Simulation summary

crystal, system, method, remark, lowest harmonic frequency in the band [1/cm], ω_harm (highest mode of the band) [1/cm]
(101) surface of α-cristobalite SiO₂ with 4.9 Q³ silanols/nm², "band of the bend of OH bonded to Si (mixed with the Si-O stretch of OH bonded to Si; motion of the slab's own bonds; 3 modes per cell) at the reacting site after the step Ga-O-H* + HfCl4 → Ga-O-HfCl3* + HCl (earlier: GaMe3 binds at O-H and loses Me as CH4, then H2O replaces the grafted group's Me with OH, releasing CH4 (twice)), 1.6 nm² per periodic cell", r²SCAN+rVV10, such values missed their lab check in r2SCAN+rVV10; the product may have lower forms, 861, 900
uncovered (0001) face of ruthenium, "band of the skeletal bend at C bonded to O and W (mixed with the skeletal bend at C bonded to O, two Ru and W; skeletal bend at W bonded to five C and four Ru; the lower in wavenumber of 2 such; 2 modes per cell) at the reacting site after the step W(CO)6 → W(CO)5* + CO*, 1.0 nm² per periodic cell", r²SCAN+rVV10, such values missed their lab check in r2SCAN+rVV10; the product may have lower forms, 367, 376
"AlN(10-10), with one F on each top Al and one H on each top N", "band of the antisymmetric Al-N stretch of NH bonded to three Al (7 modes per cell), 0.9 nm² per periodic cell", r²SCAN+rVV10, -, 651, 657
"hexagonal-phase La₂O₃(0001), bare", "band of the antisymmetric Mo-O stretch of O bonded to La and Mo (2 modes per cell) at the reacting site after the step MoO2Cl2 → MoO2Cl* + Cl*, 1.2 nm² per periodic cell", r²SCAN+rVV10, such values missed their lab check in r2SCAN+rVV10; the product may have lower forms, 834, 842